Formula & Case & Method & Remark & Passivation reaction energy (negative if exothermic) exchanging atoms with F2 molecules and O2 molecules (Fermi level at mid-gap of monolayer WS2) [eV] \\
\hline
O dangling bond (backed by three Hf) with F in place of the O near the interface of amorphous HfO2 on monolayer WS2 & 1.9 Å into the amorphous HfO2 from interface 1 & HSE06+D3(BJ) & one site in one model; not checked against measurements & -1.84 \\